Calculated properties

Crystal	Symmetry	Case	Method	Remark	Result
ScY₄Se₇	Cm, #8	neutral missing Y atom (VY) (site 2 of 4), 36-atom host supercell, chemical potentials taken from the elemental phases	vdW-DF2	doubtful: it includes the strain energy of another functional's geometry	ΔEf 1.94 eV
Mg4IrPtAl2	P-6m2	(11-20) surface, 4.3 Å film	r2SCAN meta-GGA	-	surface energy γ 1.28 J/m^2
ordered Ga₀.₄Al₀.₆Sb₀.₂P₀.₈	Cm, #8	-	r2SCAN meta-GGA	-	conduction-band effective mass 0.35 m0
ZrTi3Nb2Sb2	I4mm	-	r2SCAN meta-GGA	-	isotropic aggregate VS 3.024 km/s; elastic-constant Debye temperature TD 376.7 K
SrMg2PtGe	I4mm	(100) surface, 4.4 Å film	r2SCAN meta-GGA	doubtful	density of states N(E) averaged over approximately EF ± 0.2 eV 0.438 states/eV per atom
FeVTa₂	P4/mmm, #123	-	r2SCAN meta-GGA	doubtful: it includes the strain energy of another functional's geometry	heat of formation -0.04 eV atom⁻¹
Au₃Yb	Pmmn, #59	(100) surface, 7.4 Å thick film	BEEF-vdW	doubtful: it includes the strain energy of another functional's geometry	surface energy γ 0.71 J/m^2
Rh₄YGe₂	P4₂/mnm, #136	(001) surface, 7.7 Å thick film	r2SCAN meta-GGA	-	mean nearest-neighbour distance 2.508 Å; film thickness t from the outermost nuclear positions 6.045 Å; minimum distance between any two atoms 2.425 Å